compound & symmetry & case & theory & remark & result \\
\hline
Ho3LiGe2O8F2 & C2/c & point defect Va_F & HSE06 & further charges may be stable; 4f levels left out & (0/1+) charge transition level above the VBM 5.00 eV; donor ionization energy (0/1+) 1.18 eV; acceptor ionization energy (1-/0) 5.88 eV; (1-/0) charge transition level below the CBM 0.30 eV \\
Zn4SeS3 & P-43m & point defect Se_Zn & HSE06 & - & (1+/2+) charge transition level above the VBM 0.36 eV; (1+/2+) charge transition level below the CBM 2.70 eV; (0/1+) charge transition level above the VBM 0.70 eV; donor ionization energy (0/1+) 2.35 eV; acceptor ionization energy (1-/0) 2.19 eV; (1-/0) charge transition level below the CBM 0.87 eV \\
zirconium disulphide & R-3m & point defect P_S, Wyckoff site 6c, atomic coordinates 0, 0, 0.38 & DD-RSH-CAM & further charges may be stable & (1-/1+) charge transition level above the VBM 0.77 eV; (1-/1+) charge transition level below the CBM 1.05 eV \\
AlGa2N3 & Imm2 & point defect Si_Al & r2SCAN with HSE06 band edges & - & (0/1+) charge transition level above the VBM 3.73 eV; donor ionization energy (0/1+) 0.04 eV \\